When the reaction GeCl3* + H* → GeCl2* + HCl(g) (elimination from an adsorbed fragment; the group's Cl leaves with the other site's H) at the two atoms of one dimer (Si-GeCl3 and Si-H) on 2×1-reconstructed Si(001) with all other surface sites terminated by H (cell area 2.36 nm²) is calculated with r²SCAN+rVV10 (remark: the saddle may be that of another motion), the TS bond length of the new Cl-H bond is 1.35 Å, the saddle-point distance R(Ge···Cl) of the bond broken in the reaction is 5.49 Å and the saddle-point distance R(Si···H) of the bond broken in the reaction is 2.19 Å.